DFT results

free pair of neutral magnesium and ruthenium atoms, lowest electronic state found, relative to the separate atoms by scalar-relativistic CCSD(T) (remark: not checked against measurements) => interaction energy at a separation of 0.25 Å 5979.8 eV, interaction energy at a separation of 0.3 Å 3901.4 eV, interaction energy at a separation of 0.35 Å 2691.7 eV, interaction energy at a separation of 0.4 Å 1936.8 eV, interaction energy at a separation of 0.45 Å 1409.5 eV, interaction energy at a separation of 0.5 Å 1026.3 eV
gas-phase dissociation EtCOMe → CH3CHC(O)CH3 + H, parent molecule: 2-butanone by ωB97M-V//ωB97X-D3(BJ) (remark: not checked against measurements) => energy required to break the bond at T = 0 K 3.82 eV
amorphous indium gallium zinc oxide with an atomic ratio of In:Ga:Zn = 1:4:1, Zn atom (neighbours O at 1.89, 1.95, 2.07, 2.21 and 2.43 Å; H at 2.04 Å; nearest metal Ga at 2.81 Å; 2.04 Å from the defect) at interstitial H (charge 0; as H on metal; nearest metals Zn at 2.0 Å, Ga at 2.1 Å, Ga at 2.6 Å, Ga at 2.9 Å and Ga at 3.2 Å) by HSE06 on r²SCAN geometries (remark: a learned potential made the glass; this form is never the stable one in HSE06) => local s spin magnetization inside the PAW sphere -0.006 electrons, p component of the local spin magnetization in the PAW sphere 0.005 electrons, d contribution to the atomic spin moment inside the PAW sphere 0.031 electrons
gaseous TaF2(NH2), name: amidodifluorotantalum by binary-encounter-Bethe (BEB) theory on Hartree-Fock orbitals with an ωB97M-V threshold (remark: not checked against measurements; Hartree-Fock's electronic state may differ from DFT's) => total electron impact ionisation cross-section at 8 eV 0.217 Å², total electron impact ionisation cross-section at 10 eV 0.831 Å², total electron impact ionisation cross-section at 12 eV 1.36 Å², total electron impact ionisation cross-section at 15 eV 2.17 Å², total electron impact ionisation cross-section at 20 eV 3.51 Å², total electron impact ionisation cross-section at 30 eV 5.98 Å²
B at the Σ9 (221)[1-10] symmetric tilt grain boundary in bcc Mo, interstitial, 1.12 solute atoms per nm² by r²SCAN + Landauer transport (remark: this method missed its lab check on pure metals' clean boundaries; may not be converged) => RA_doped − RA_clean 0.058 fΩ m², specific resistance 0.952 fΩ m², mean electron reflectivity 53.2 %, specific Landauer conductance (per unit area) 0.5595 ×10¹⁵ S/m²
polar o-phase (Pca21) Hf0.5Zr0.5O2 (101) film with 8 layers of metal ions and vacuum on both sides, polar axis c, Hf and Zr in alternate planes, with 1 × (F⁻ added on the positive face and O replaced by F on the negative face) per 37 Å² cell by r²SCAN+rVV10 (remark: the same calculation in HSE06 missed its lab check; the k-mesh can miss a band edge) => bulk-based ionization potential (IP) of the positive polar face 7.03 eV, ionization energy (IE) from the bulk VBM at the face with negative polarization charge 7.54 eV
monoclinic HfO2, As-on-O substitution, on the O site with 3 Hf neighbours at a mean 2.08 Å, net spin 1 μB at charge 0 and 0 μB at charge -1 by HSE06 hybrid DFT (remark: one charge is never the lowest (negative U); the host also self-traps holes; from an extrapolated curve; such barriers missed their lab check, and real ones can be far lower) => classical thermal barrier for hole capture from the 1D configuration-coordinate model, starting charge state -1 2.08 eV
WCl5 on the fully Si–H terminated Si(111) surface, coverage 0.87 per nm², intact by HSE06-D3//r²SCAN+rVV10 (remark: not checked against measurements) => binding energy to the surface (negative if bound) -0.69 eV
hexagonal Si3N4 in P6_3/m, No. 176, β-Si3N4-type structure, in compression along [0001], other stresses relaxed by r2SCAN meta-GGA (remark: past the first instability in r2SCAN) => strain perpendicular to both the compression axis and [2-1-10] at 12% axial shortening 2.0 %, strain perpendicular to both the compression axis and [2-1-10] at 14% axial shortening 2.3 %, strain perpendicular to both the compression axis and [2-1-10] at 16% axial shortening 2.6 %, strain perpendicular to both the compression axis and [2-1-10] at 18% axial shortening 2.9 %, strain perpendicular to both the compression axis and [2-1-10] at 20% axial shortening 3.0 %, strain perpendicular to both the compression axis and [2-1-10] at 22% axial shortening 3.4 %
gas-phase DEA reaction F3NO + e⁻ → NF3 + O⁻ by PBE0-D3(BJ)//ωB97X-D3(BJ) (remark: not checked against measurements) => reaction threshold energy from thermochemistry at 0 K 1.70 eV
hydrogenated amorphous carbon (a-C:H) with 36% H (modelled as C96H54), one NO molecule, at one cell's bottleneck, centred 1.7 Å from the nearest atom of the undisturbed glass, closest contact N to H 1.81 Å by rev-vdW-DF2 on r²SCAN+rVV10 geometries (remark: not checked against measurements; the glass is a bond-switching model; the search can miss sites where the gas takes an electron or reacts) => energy barrier for permeation from the gas phase to the highest saddle point on the most favourable path through the glass 0.83 eV, migration barrier from the lowest-energy site to the highest saddle point on the most favorable path through the glass 1.29 eV
the gas-phase dissociative ionization e⁻ + TiF4(PMe3) → TiF3(PMe3) + F⁺ + 2 e⁻ by PBE0-D3(BJ)//ωB97X-D3(BJ) (remark: not checked against measurements) => reaction threshold energy from thermochemistry at 0 K 22.63 eV
a-InGaO (In:Ga = 1:1), O atom (neighbours Ga at 1.79 Å (which has 4 O), Ga at 1.89 Å (3 O), Ga at 2.00 Å (5 O); 2.77 Å from the defect) at an O vacancy holding one H (charge +1; as H on metal; the missing O was bonded to 2 In and 2 Ga; nearest metals In at 2.2 Å, Ga at 2.4 Å, Ga at 2.4 Å, In at 2.8 Å and Ga at 3.4 Å) by r2SCAN meta-GGA (remark: not checked against measurements; a learned potential made the glass; without the cell's charged background, about 0.2 eV higher per unit of positive charge; with the core hole its sign may differ) => O 1s BE shift (initial state only) vs. mean O BE of the defect-free film 0.20 eV, defect-induced initial-state shift in the O 1s binding energy of the same atom 0.43 eV
polar orthorhombic (Pca21) ZrO2 with La on 3.12% of the cation sites and Nb on 3.12% of the cation sites, stress-free, one quasi-random Zr30LaNbO64 cell, single domain, axis 1 the long one and 3 along the polarization as counted from fluorite by r²SCAN+rVV10 => e33^clamped-ion 0.66 C/m2, e33^int -2.49 C/m2, elastic constant C33 without internal-strain relaxation 418 GPa
InGaZnO4 with an amorphous structure, Zn atom (neighbours O at 1.92, 1.96 and 2.01 Å; H at 1.74 Å; nearest metal In at 3.09 Å; 1.74 Å from the defect) at an O vacancy holding one H (charge +1; as H on metal; the missing O was bonded to 3 In and 1 Zn; nearest metals Zn at 1.9 Å, In at 2.0 Å, In at 2.4 Å, In at 2.4 Å and Ga at 3.5 Å) by LAK ΔSCF on r²SCAN geometries (remark: not checked against measurements; a learned potential made the glass; without the cell's charged background, about 0.2 eV higher per unit of positive charge) => Zn 2p core-level binding energy shift relative to the Zn average in the defect-free film 1.12 eV
alpha-quartz SiO2 in P3_221, No. 154, defect pair of a Hf-on-Si substitution and an O self-interstitial, charge 0, atom: O with 1 O at 1.54 Å, 1 Si at 1.69 Å and 1 Hf at 2.14 Å, bonded to the defect's own O by PBEsol ΔSCF on r²SCAN geometries (remark: such values missed their lab check; less sure, as charge may have moved towards the hole) => ΔEB(O 1s) relative to the perfect crystal 1.39 eV
a shorted capacitor of polar (Pca21) HfO2 (001) between VO2-ended SrVO3(001) electrodes, 8 cation planes thick, cubic perovskite SrVO3 strained to fit the film, abrupt single-domain model, polarization counted from cubic fluorite, planes counted from the interface that the polarization points away from by r²SCAN+rVV10 (remark: not checked against measurements; the electrode is strained by up to 7.2%; an electrode reconstructed) => out-of-plane polar displacement of cations relative to anions in cation layer 2 0.31 Å, out-of-plane polar displacement of cations relative to anions in cation layer 3 0.32 Å, out-of-plane polar displacement of cations relative to anions in cation layer 4 0.32 Å, out-of-plane polar displacement of cations relative to anions in cation layer 5 0.32 Å, out-of-plane polar displacement of cations relative to anions in cation layer 6 0.33 Å, out-of-plane polar displacement of cations relative to anions in cation layer 7 0.35 Å
clean RuAl(110) surface, surface Ru atom (bonded to 6 Al and 4 Ru, and to S of the adsorbate; 0.1 Å above the adsorbate-free surface's top heavy atom; one of 2 alike) beside intact adsorbed EtSH, coverage 1.00 per nm² by PBEsol ΔSCF on r²SCAN+rVV10 geometries (remark: its lab check passed, but had no case like this; at best metastable, as a reacted form is lower) => binding energy offset of the ruthenium 3d5/2 photoemission peak from the substrate's own peak 0.20 eV
reaction TaCl4(NH2)⁺(g) → TaCl4(g) + NH2⁺(g) by ωB97M-V//ωB97X-D3(BJ) (remark: not checked against measurements) => reaction energy for dissociation at 0 K 5.16 eV
the gas-phase reaction Ti(iPr)4 → Ti(iPr)3 + iPr by a collision-limit estimate on r²SCAN-D4//PBE0-D3(BJ) (remark: not checked against measurements) => upper-bound log10 k(p→∞) at 200 °C, with k in s⁻¹ -5.3, upper-bound log10 k(p→∞) at 300 °C, with k in s⁻¹ -0.9, upper-bound log10 k(p→∞) at 400 °C, with k in s⁻¹ 2.2
surface reaction CF2CO_ads → CFCO_ads + F_ads on single-crystal Ru(0001) by harmonic transition-state theory on optB88-vdW//rev-vdW-DF2 (remark: the same calculation in rev-vdW-DF2 missed its lab check on barriers) => log10 of the rate constant of the forward reaction in s⁻¹ at 200 °C 9.6, log10 of the rate constant of the forward reaction in s⁻¹ at 300 °C 10.2, log10 of the rate constant of the forward reaction in s⁻¹ at 400 °C 10.6, log10 of the reverse rate constant in s⁻¹ at 300 °C, per site at unit coverages 2.8, log10 γ at 300 °C, γ = reaction probability per gas-surface collision 0.0
clean Co(0001) surface, HfI4 adsorbed, 0.84 nm² cell by transition-state theory on r²SCAN+rVV10 => Arrhenius Ea for molecular desorption at 250 °C 4.23 eV, log10 of the pre-exponential factor for molecular desorption in s⁻¹ at 250 °C 17.4, log10 k_des (k_des in s⁻¹) for desorption of the intact molecule at 150 °C -33.1, log10 k_des (k_des in s⁻¹) for desorption of the intact molecule at 250 °C -23.4, log10 k_des (k_des in s⁻¹) for desorption of the intact molecule at 350 °C -16.9, log10 k_des (k_des in s⁻¹) for desorption of the intact molecule at 450 °C -12.2
C15 LaOs2 in Fd-3m, No. 227, r2SCAN structure by LAK => ρλ at constant λ 10.6 ×10⁻¹⁶ Ω m²
OH-terminated amorphous Al2O3 (7.2 OH nm⁻²), Cl atom (bonded to Si; Cl-Si 2.36 Å; one of 2 alike) of intact adsorbed SiMeCl3, coverage 0.90 per nm² by HSE06 ΔSCF on r²SCAN+rVV10 geometries (remark: not checked against measurements; one small patch, and a learned potential made the glass; the surface is metastable, as it has a lower form; at best metastable, as a reacted form is lower; a bond of the surface opens) => core-level Cl 2p3/2 binding-energy shift (relative to Cl bonded to Si in gaseous SiMeCl3) -3.16 eV